Simulation summary

TaVGe (P-62m); MACE-MPA-0 (machine-learned potential); bulk modulus: 195 GPa
Cs3Rb2AuSb2 (R-3m); PBEsol; V/N: 41 A^3/atom